glassy InGaZnO4, In atom (neighbours O at 2.13, 2.13, 2.14 and 2.16 Å; H at 1.78 Å; nearest metal Zn at 2.99 Å; 1.78 Å from the defect) at an O vacancy holding two H (charge 0; as two H on metals; the missing O was bonded to 1 In, 1 Ga and 1 Zn; nearest metals Ga at 1.9 Å, Zn at 2.3 Å, In at 2.5 Å, Ga at 2.8 Å and Ga at 3.1 Å) by r2SCAN ΔSCF (remark: not checked against measurements; a learned potential made the glass; includes a lasting rearrangement of the glass) -> core-level In 3d binding-energy shift (relative to its element's mean in the defect-free film) 0.21 eV